DFT results

Crystal	Symmetry	System	Method	Ionization potential [eV]
Hf3SnS8	P2/m	two-dimensional crystal, 1 layer thick	r2SCAN+D3(BJ)	6.85
Y2Zr2O7	C2/m	(010) surface, 4.7 Å film	GGA-PBEsol	5.19